Calculated properties

The recoil ejection of Rh from the surface of bare (111) face of Rh (primary knock-on atom: outermost Rh with 9 Rh–Rh bonds to the surface, 7.48 eV along the outward normal, 0.75 nm² simulation cell, 0 K, one trajectory) was studied in r²SCAN molecular dynamics, where its Rh height change z(15 fs) − z(0) equals 0.55 angstrom, its Rh height change z(30.61 fs) − z(0) equals 1.09 angstrom, its Rh height change z(44.8 fs) − z(0) equals 1.53 angstrom, its Rh height change z(64.11 fs) − z(0) equals 2.07 angstrom, its Rh height change z(83.07 fs) − z(0) equals 2.51 angstrom and its Rh height change z(110.9 fs) − z(0) equals 3.04 angstrom.

Within HSE06 ΔSCF on r²SCAN geometries, a Zn atom (neighbours O at 1.92, 1.94, 2.00 and 2.07 Å; nearest metal Zn at 2.95 Å) in a-InZnO (In:Zn = 2:1) (defect-free, melt-quenched sample 3) (remark: not checked against measurements; a learned potential made the glass) is found to have a Zn 2p XPS binding energy shift vs. the mean over Zn atoms in the defect-free film of 0.13 eV.

Within DFT (r2SCAN), a Ga atom (bonded to 4 O; to 5 O without the defect; 2.91 Å from the defect) at interstitial H (charge -1; as a hydroxyl; nearest metals Zn at 2.4 Å, Zn at 2.5 Å, Ga at 2.6 Å, Zn at 2.7 Å and Ga at 2.9 Å) in a-GaZnO (Ga:Zn = 1:1) (remark: such values missed their lab check; a learned potential made the glass; metals trap two of the electrons; the sign means little, as η is near 1) is found to have a ⁷¹Ga quadrupole coupling constant (C_Q) of 14.3 MHz and an asymmetry parameter η of the electric field gradient tensor of 0.94.

Within rev-vdW-DF2, the band of the Si-O stretch of O bonded to Hf and Si (one mode per cell) at the reacting site after the step O-H* + Si(nPr)Cl3 → O-Si(nPr)Cl2* + HCl on hydroxyl-terminated monoclinic HfO2(-111) with 2.3 terminal and 2.3 bridged OH per nm² (1.3 nm² surface cell) (remark: the product may have lower forms) is found to have a mean length of the bonds involved in the stretch of 1.657 angstrom.

A Zr atom (bonded to 7 O at 1.99 to 2.35 Å; 2.0 Å from the defect's centre; 2.4 Å into the amorphous ZrO2 from the interface) at an O vacancy (charge +2; 4.2 Å into the amorphous ZrO2 from the interface) in a stack of a-ZrO2/a-Al2O3 stack was studied in PBEsol ΔSCF on HSE06 geometries (remark: atoms' shifts narrowly missed their lab check; one small model of the interface; includes a wider rearrangement of the stack; atoms move off their sites), where its Zr 3d binding energy shift relative to the average inside the defect-free amorphous ZrO2 equals 0.52 eV, its ΔE_init(Zr 3d) relative to the mean binding energy inside defect-free a-ZrO2 equals 0.53 eV and its core-hole screening part of the zirconium 3d XPS peak shift from the mean position inside the defect-free amorphous ZrO2 layer equals -0.01 eV.

Au_i in amorphous HfO2 (q = +1 e, Fermi level in mid-gap, arithmetic mean over the global-minimum sites of the cells) was studied in r²SCAN+rVV10 on r²SCAN geometries (remark: not checked against measurements; a learned potential made the glass), where its formation energy in the Au-rich limit (bulk Au reference) equals 1.85 eV and its solution energy relative to an isolated Au atom equals -1.97 eV.

Within DFT (r2SCAN), K diffusion by exchange with a vacancy in IrO2 (P42/mnm) (Ir-site species + V_Ir pair, chemical-potential range cut off by elemental precipitation or spontaneous vacancies, stability against other compounds not imposed) (remark: this method missed its lab check; a structure wasn't relaxed in its final electronic state; an upper bound; diffusion in real samples may be far faster) is found to have a Q with thermal equilibrium vacancies (Ir-rich limit) of 8.02 eV and a Q with thermal equilibrium vacancies (O-rich limit) of 5.16 eV.

the reaction of adsorbed MoO2Br2 with adsorbed hydrogen to form adsorbed MoO2Br and adsorbed HBr on Mo/Si-terminated tetragonal MoSi2(110) was studied in RPBE//rev-vdW-DF2 (remark: the saddle is mainly another motion than the bond's breaking), where its transition-state energy relative to the separately adsorbed reactants equals 1.24 eV.

A Ga atom (bonded to 5 O; to 4 O without the defect; 2.47 Å from the defect) at interstitial H (charge -1; as a hydroxyl; nearest metals Ga at 2.5 Å, In at 2.7 Å, Ga at 2.9 Å, In at 2.9 Å and Ga at 3.1 Å) in a-In–Ga–Zn–O with cation ratio In:Ga:Zn = 2:3:1 was studied in HSE06 on r²SCAN geometries (remark: such values missed their lab check; a learned potential made the glass; metals trap two of the electrons, and in HSE06 such forms are almost never as stable as charge +1), where its ⁷¹Ga quadrupole coupling constant (C_Q) equals 28.6 MHz.

Within r²SCAN on r²SCAN+rVV10 geometries, the adsorbed product of the step O-H* + V(NMe2)4 → O-V(NMe2)3* + HNMe2 on α-cristobalite SiO2(101) with 4.9 single silanols per nm² (coverage 0.61 per nm²) (remark: the product may have lower forms) is found to have an E_vac(with adsorbate) − E_vac(without adsorbate) of -0.71 eV.

Within r²SCAN+rVV10//rev-vdW-DF2, HfI4 adsorbed on Si-terminated HfSi(210) (axes b < c < a) (remark: the same calculation in rev-vdW-DF2 missed its lab check on binding energies) is found to have a G_ads (harmonic), 10 Pa, 200 °C of -2.14 eV, a G_ads (harmonic), 10 Pa, 300 °C of -1.86 eV and a G_ads (harmonic), 10 Pa, 400 °C of -1.58 eV.

The band of the symmetric Mo-C stretch of CH2 bonded to C and three Mo (mixed with the skeletal bend at CH2 bonded to C and three Mo; skeletal bend at Mo bonded to C and 10 Mo; one mode per cell) at the reacting site before the step Et* + H* → C2H6 (earlier: C2H6 dissociates at a bond to H) on Mo(110) (clean) (1.1 nm² surface cell) was studied in rev-vdW-DF2 (remark: such values missed their lab check in r2SCAN+rVV10), where its harmonic frequency equals 427 cm⁻¹.